Calculated properties

When Sr<sub>4</sub>PBiS (No. 107) is calculated with SCAN+rVV10, the ΔH<sub>f</sub> is -1.33 eV/atom.

We ran DFT (PBEsol) on ScZr<sub>7</sub> (No. 71) and found that its ΔH<sub>f</sub> is -0.01 eV/atom.

When Sr<sub>2</sub>AgCuS<sub>2</sub>F<sub>2</sub> (No. 115) is calculated with PET-MAD-S 1.6 (machine-learned potential), the ΔH<sub>f</sub> is -2.28 eV/atom.

When Mn<sub>5</sub>B<sub>6</sub> (No. 65) (ferromagnetic configuration) is calculated with HSE06 hybrid DFT (remark: doubtful), the ΔH<sub>f</sub> is -0.11 eV/atom.

We ran vdW-DF2 on Hf<sub>3</sub>TaAl<sub>2</sub>C<sub>2</sub> (No. 164) and found that its ΔH<sub>f</sub> is -0.65 eV/atom.

When Al<sub>4</sub>B<sub>3</sub>Sb<sub>7</sub> (No. 44) is calculated with r2SCAN meta-GGA, the ΔH<sub>f</sub> is 0.14 eV/atom.

We ran rev-vdW-DF2 on Au2AgCu2Zn2 (C2/m) (remark: doubtful: it includes the strain energy of another functional's geometry) and found that its ΔH<sub>f</sub> is -0.09 eV/atom.

We ran DFT-LDA on HfWS4 (C2/m) and found that its ΔH<sub>f</sub> is -1.33 eV/atom.